We ran DFT-r2SCAN on KCuCoSe3 [P2_1/m] and found that its field gradient Vzz (K) is -1.43 ×10²¹ V/m², its field gradient's asymmetry (K) is 0.78, its quadrupole coupling size (K) is 2.09 MHz, its highest NQR line (K) is 1.15 MHz, its field gradient Vzz (Cu) is 3.35 ×10²¹ V/m² and its field gradient's asymmetry (Cu) is 0.81.